| compound | space group | functional | net magnetization [Bohr magnetons per atom] |
|---|---|---|---|
| LaCu2Si2 | I4/mmm | r2SCAN | 0.0 |